Calculated properties

With r2SCAN on HSE06 geometries, we obtain for F on O's site next to F on O's site in alpha-Al2O3 (space group R-3c) (charge -1, spin 1/2, about C1 symmetry, nucleus: Al with 5 O at 1.89 to 2.07 Å, 2.61 Å from the atom with the most spin) (remark: this charge is never the stable one) an aluminum-27 nuclear quadrupole coupling eQV_zz/h of -8.50 MHz and a spin density integrated over the atom's Voronoi cell of 0.188 electrons.
Calculations on a complex of the aluminum vacancy and a silicon-on-aluminum substitution (V_Al–Si_Al) in aluminum nitride (charge 0, spin 1, about C1 symmetry, nucleus: Al with 4 N at 1.87 to 1.89 Å, 3.79 Å from the atom with the most spin, mean of 2 alike) with hybrid DFT (HSE06) yield an aluminum-27 nuclear quadrupole coupling eQV_zz/h of 3.11 MHz, a ηQ of 0.66, a spin density integrated over the atom's Voronoi cell of 0.000 electrons, a PAW-sphere s spin population of the atom of -0.003 electrons, a p-orbital spin population in the atom's PAW sphere of -0.005 electrons and an integrated d spin density inside the atomic PAW sphere of 0.004 electrons.